First-principles data

GGA-PBEsol predicts that Ag2CuRu (space group I-4m2) has a computed E_g of 0.0 eV. DD-r²SCANH predicts that Sn3PtS8 (space group R-3m) has a computed E_g of 2.0 eV. HSEsol gives Pd2CuSn4 (space group R-3m) (+1.8% shear strain between [0001] and [1-100]) a computed E_g of 0.0 eV. DD-RSH-CAM predicts that Bi2STeCl2 (space group P3m1) has a computed E_g of 1.8 eV. GGA-PBEsol predicts that ZrP2O6F2 (space group P-3m1) (+3% biaxial strain in the (0001) plane, other dimensions held) has a computed E_g of 3.8 eV. HSE06 hybrid DFT predicts that Pd2RuFeTi8 (space group I4/mmm) has a computed E_g of 0.0 eV. GGA-PBEsol gives Mg2LaZn2 (space group I4/mmm) (-1% biaxial strain in the (110) plane) a computed E_g of 0.0 eV. HSE06 hybrid DFT predicts that RbTaSe2 (space group P-6m2) has a computed E_g of 1.0 eV. HSEsol+SOC gives IrZnCuGa (space group F-43m) a computed E_g of 0.0 eV. GGA-PBEsol predicts that SrCuBiTe3 (space group P21/m) has a computed E_g of 0.5 eV. GGA-PBEsol predicts that NbAlPb2O6 (space group Pmm2) has a computed E_g of 1.5 eV. HSE06 hybrid DFT predicts that AlAgSiSe4 (space group I-4) (+2% uniaxial strain along [001], other dimensions held) has a computed E_g of 2.8 eV. HSE06 hybrid DFT gives Hg3CdS3Te (space group R3m) a computed E_g of 0.5 eV. HSE06 hybrid DFT gives Hg4OTe3 (space group P3m1) a computed E_g of 0.0 eV. TPSSh gives HgCa4O5 (space group I4/m) a computed E_g of 1.9 eV. GW (G0W0 from PBE) gives Hg2Be2STe3 (space group Pmm2) (-1% biaxial strain in the (001) plane) a computed E_g of 0.6 eV. HSE06 hybrid DFT predicts that Ni5Ti (space group Cmmm) (-2% uniaxial strain along [001]) has a computed E_g of 0.0 eV. HSE06+D3 predicts that GaCl2Br (space group C2/m) (at 4.5 GPa) has a computed E_g of 5.1 eV. WC predicts that Ni2PtCoAl8 (space group C2/m) has a computed E_g of 0.0 eV. GGA-PBEsol predicts that L12 Ir3Nb (+2% uniaxial strain along [111]) has a computed E_g of 0.0 eV. DFT-LDA gives PbIn2GeI4Br2 (space group Cm) a computed E_g of 1.2 eV. HISS gives AuRhHf2 (space group P4/mmm) (on the lattice of Hf2RhZn) a computed E_g of 0.0 eV. HSE06 hybrid DFT gives ZrHf2Mg3O9 (space group Cmmm) a computed E_g of 2.4 eV. HSE06 hybrid DFT gives AlIn3P3Sb (space group Pmm2) (+3% biaxial strain in the (100) plane) a computed E_g of 0.7 eV.